DFT results

- Be2ZnHgS4 [P-42m]: PBEsol volume per atom 18 Å3/atom
- tetragonal Cs₂TaSCl₅ [I4mm]: PET-MAD-S 1.6+D3(BJ) (machine-learned potential) enthalpy of formation -2.0 eV per atom
- orthorhombic Mo₂Nb₂CN₃ [Pmm2]: PBEsol room-temperature resistivity 15 uOhm cm
- K2SCl4 [I4/mmm]: SevenNet-l3i5 (machine-learned potential) arithmetic mean of the Voigt and Reuss shear moduli 5.45 GPa, E_Hill 13.81 GPa, elastic stiffness c11 23.86 GPa, elastic stiffness c12 3.85 GPa, elastic stiffness c13 4.17 GPa, elastic stiffness c33 17.81 GPa